First-principles data

calcium titanium manganese oxide Ca$_{2}$Ti$_{2}$MnO$_{8}$ (C2/m), neutral H$_{\mathrm{i}}$, 26-atom supercell / DFT-PBEsol / largest shift of a host atom: 0.247 Å
monoclinic HfO2 (P21/c), neutral Hf interstitial, 24-atom cell / DFT-PBE / largest shift of a host atom: 0.270 Å
Si$_{5}$C (Imm2), neutral C$_{\mathrm{i}}$, 30-atom supercell / DFT-PBEsol / largest shift of a host atom: 0.680 Å
Al6P5N (P31m), neutral Al vacancy (site 1 of 3), 36-atom cell / DFT-r2SCAN / largest shift of a host atom: 0.367 Å
orthorhombic SiSe$_{2}$ (Ibam), neutral O$_{\mathrm{i}}$, 36-atom supercell / PBE+D3(BJ) / largest shift of a host atom: 0.753 Å
Zn2SSe (P-4m2), neutral Zn interstitial, 32-atom cell / DFT-PBE / largest shift of a host atom: 0.121 Å
hafnium silicide Hf$_{2}$Si (I4/mcm), neutral H$_{\mathrm{i}}$, 24-atom supercell / DFT (LDA) / largest shift of a host atom: 0.042 Å
Pb2TiTaO6 (P4/mmm), neutral Ti interstitial, 30-atom cell / DFT-r2SCAN / largest shift of a host atom: 0.687 Å
trigonal Se (P3$_{2}$21), neutral O$_{\mathrm{i}}$, 27-atom supercell / r2SCAN+D3(BJ) / largest shift of a host atom: 0.463 Å
ordered Si$_{0.125}$Ge$_{0.875}$ (Cmm2), neutral H$_{\mathrm{i}}$, (110)-oriented, in-plane biaxial strain of -1%, supercell size 32 atoms / DFT-PBEsol / largest shift of a host atom: 0.509 Å
YScN2 (Pmmn), neutral O interstitial, 32-atom cell / DFT-r2SCAN / largest shift of a host atom: 0.497 Å
magnesium oxide MgO, neutral O$_{\mathrm{i}}$, 54-atom supercell / DFT-PBEsol / largest shift of a host atom: 0.698 Å
ordered Ga$_{0.5}$Al$_{0.5}$P (P3m1), neutral Ga$_{\mathrm{i}}$, 36-atom supercell / DFT-PBEsol / largest shift of a host atom: 0.126 Å
rutile-type VF$_{2}$, neutral H$_{\mathrm{i}}$, (001)-oriented, in-plane biaxial strain of +0.5%, supercell size 24 atoms / DFT-PBEsol / largest shift of a host atom: 0.359 Å
WP (P-6m2), neutral P interstitial, 36-atom cell / DFT-PBEsol / largest shift of a host atom: 0.344 Å
ZnAl2O4 spinel (Fd-3m), neutral H interstitial, 28-atom cell / DFT-PBE / largest shift of a host atom: 0.038 Å